DFT results

When Mg₂ScNbO₆ in No. 146 is calculated with r²SCAN, the net magnetization is 0.00 μ_B/atom.
We ran r²SCAN+U on MgInMoF₆ in No. 74 and found that its net magnetization is 0.00 μ_B/atom.
We ran HSE on PbHfO₃ in No. 148 and found that its net magnetization is 0.00 μ_B/atom.
When YSc₃O₆ in No. 206 is calculated with HSE, the net magnetization is 0.00 μ_B/atom.
We ran r²SCAN on Ba₃SnS in No. 63 and found that its net magnetization is 0.00 μ_B/atom.
We ran r²SCAN on NiCu₃Zn₂ in No. 47 and found that its net magnetization is 0.00 μ_B/atom.
We ran r²SCAN on Sc₃AsSe₃ in No. 221 and found that its net magnetization is 0.00 μ_B/atom.
We ran r²SCAN on SnGeSi4 in P2/m and found that its net magnetization is 0.00 μ_B/atom.
When Mg2InGa4 in Imm2 is calculated with r²SCAN, the net magnetization is 0.00 μ_B/atom.
We ran r²SCAN+rVV10 on LiGeNbO5 in Pnma and found that its net magnetization is 0.00 μ_B/atom.
When La₃Ga₃Cr₂O₁₂ in No. 230 is calculated with r²SCAN+U, the net magnetization is 0.00 μ_B/atom.
When Sc3MoO6 in R-3 is calculated with r²SCAN+U, the net magnetization is 0.00 μ_B/atom.